Simulation summary

With DFT-r2SCAN, we obtain for an In atom (bonded to 5 O; to 6 O without the defect; 3.99 Å from the defect) at an O vacancy (charge +2; the missing O was bonded to 2 In and 2 Ga; nearest metals In at 2.1 Å, Ga at 2.2 Å, In at 2.2 Å, Ga at 2.5 Å and Ga at 3.7 Å) in amorphous In-Ga oxide (In:Ga = 2:1) (remark: not checked against measurements; a learned potential made the glass; without the cell's charged background, about 0.2 eV higher per unit of positive charge; with the core hole its sign may differ) an In 1s binding energy shift without final-state effects, relative to the In average in the defect-free film of 0.53 eV and an initial-state ΔBE(In 1s) vs. the same atom without the defect of -0.01 eV.
With DFT-r2SCAN, we obtain for an In atom (bonded to 5 O; 3.18 Å from the defect) at an O vacancy with one H 3.9 Å away (charge +1; as H on metal; the missing O was bonded to 1 In and 3 Zn; the metals nearest to the vacant site are Zn at 2.0 Å, Zn at 2.1 Å, Zn at 2.4 Å, In at 2.5 Å and In at 3.0 Å) in amorphous indium gallium zinc oxide with an atomic ratio of In:Ga:Zn = 3:1:1 (remark: not checked against measurements; a learned potential made the glass; without the cell's charged background, about 0.2 eV higher per unit of positive charge; with the core hole its sign may differ) an In 1s binding energy shift without final-state effects, relative to the In average in the defect-free film of 0.15 eV and an initial-state ΔBE(In 1s) vs. the same atom without the defect of -0.01 eV.
Calculations on an In atom (bonded to 5 O; 3.11 Å from the defect) at an O vacancy holding one H (charge +1; as H on metal; the missing O was bonded to 3 In; nearest metals In at 2.1 Å, In at 2.2 Å, In at 2.3 Å, In at 3.1 Å and In at 3.2 Å) in amorphous In2O3 with DFT-r2SCAN (remark: not checked against measurements; a learned potential made the glass; without the cell's charged background, about 0.2 eV higher per unit of positive charge; with the core hole its sign may differ) yield an In 1s binding energy shift without final-state effects, relative to the In average in the defect-free film of 0.36 eV and an initial-state ΔBE(In 1s) vs. the same atom without the defect of 0.03 eV.
Calculations on an In atom (bonded to 5 O; to 6 O without the defect; 2.60 Å from the defect) at interstitial H (charge -1; as a hydroxyl; nearest metals Ga at 2.4 Å, Ga at 2.5 Å, In at 2.6 Å, In at 2.9 Å and Ga at 3.3 Å) in amorphous indium gallium zinc oxide with an atomic ratio of In:Ga:Zn = 3:2:1 with DFT-r2SCAN (remark: not checked against measurements; a learned potential made the glass; metals trap two of the electrons, and in HSE06 such forms are almost never as stable as charge +1; without the cell's charged background, about 0.2 eV higher per unit of positive charge; with the core hole its sign may differ) yield an In 1s binding energy shift without final-state effects, relative to the In average in the defect-free film of 0.19 eV and an initial-state ΔBE(In 1s) vs. the same atom without the defect of 0.22 eV.
With DFT-r2SCAN, we obtain for an In atom (with a share of the trapped electrons; neighbours O at 2.08, 2.23, 2.29 and 2.34 Å; nearest metal In at 2.87 Å; 2.04 Å from the defect) at an O vacancy holding one H (charge -1; as H on metal; the missing O was bonded to 4 In; nearest metals In at 2.0 Å, In at 2.1 Å, In at 2.3 Å, In at 2.4 Å and In at 3.8 Å) in amorphous In-Ga-O with In:Ga = 1:1 (remark: not checked against measurements; a learned potential made the glass; it may ionize in a larger cell; metals trap two of the electrons, and in HSE06 such forms are almost never as stable as charge +1; without the cell's charged background, about 0.2 eV higher per unit of positive charge; with the core hole its sign may differ) an In 1s binding energy shift without final-state effects, relative to the In average in the defect-free film of -0.17 eV and an initial-state ΔBE(In 1s) vs. the same atom without the defect of -0.12 eV.
Calculations on an In atom (bonded to 6 O; 3.10 Å from the defect) at interstitial H (charge -1; as H on metal; nearest metals In at 1.8 Å, Ga at 2.3 Å, Ga at 2.5 Å, In at 3.0 Å and In at 3.1 Å) in amorphous In-Ga-O with In:Ga = 1:2 with DFT-r2SCAN (remark: not checked against measurements; a learned potential made the glass; usually not the lowest form at this charge; without the cell's charged background, about 0.2 eV higher per unit of positive charge; with the core hole its sign may differ) yield an In 1s binding energy shift without final-state effects, relative to the In average in the defect-free film of -0.19 eV and an initial-state ΔBE(In 1s) vs. the same atom without the defect of 0.01 eV.
Calculations on an In atom (bonded to 5 O; 2.55 Å from the defect) at interstitial H (charge -1; as a hydroxyl; nearest metals Ga at 2.4 Å, In at 2.4 Å, In at 2.5 Å, In at 2.7 Å and In at 3.5 Å) in amorphous In-Ga-O with In:Ga = 3:1 with DFT-r2SCAN (remark: not checked against measurements; a learned potential made the glass; metals trap two of the electrons, and in HSE06 such forms are almost never as stable as charge +1; includes a lasting rearrangement of the glass; without the cell's charged background, about 0.2 eV higher per unit of positive charge; with the core hole its sign may differ) yield an In 1s binding energy shift without final-state effects, relative to the In average in the defect-free film of 0.69 eV and an initial-state ΔBE(In 1s) vs. the same atom without the defect of 0.42 eV.